Simulation summary

Task: estimate the PBEsol (partly with r²SCAN force constants) + T-matrix and Boltzmann transport result for Cu_i in 4H-silicon carbide (4H, q = +1, n_def = 1×10²⁰ cm⁻³, without phonon-carrier scattering, isotropic average) (remark: the same calculation in r2SCAN missed its lab check on dopants that give free carriers; the defect's scattering is probably a little low; from a small supercell, whose images affect the defect strongly).
Answer: relative decrease in lattice thermal conductivity κ_L at room temperature 59 % and additional thermal resistivity at room temperature 3.4 m K/kW